1. the gas-phase dissociative electron attachment e⁻ + Ti(NH2)4 → Ti(NH2)3⁻ + NH2: PBE0-D3(BJ)//ωB97X-D3(BJ) (remark: not checked against measurements; a ground state's spin is unsure) thermochemical onset at 0 K 3.73 eV